Simulation summary

- MgAlSe2I (P2/m): GGA-PBE heat of formation -0.73 eV atom⁻¹
- ordered In0.5Ga0.5Se (R3m): PET-OMAD-S+D3(BJ) (machine-learned potential) heat of formation -0.45 eV atom⁻¹
- ordered Hf0.5Ti0.5GeO4 (I-4m2): DFT-LDA (remark: doubtful: it includes the strain energy of another functional's geometry) heat of formation -2.71 eV atom⁻¹
- B2NAs (P-6m2): DFT-LDA heat of formation 0.55 eV atom⁻¹
- CuAlS2 (Pmn21): PET-MAD-S 1.6 (machine-learned potential) heat of formation -0.89 eV atom⁻¹
- YTiGe (P4/nmm): revPBE (remark: doubtful: it includes the strain energy of another functional's geometry) heat of formation -0.68 eV atom⁻¹
- ordered ZrSi0.25Ge0.75 (Pmm2): GGA-PBE heat of formation -0.56 eV atom⁻¹
- V2NbMoO8 (Pm): r²SCAN (remark: doubtful: it includes the strain energy of another functional's geometry) heat of formation -2.54 eV atom⁻¹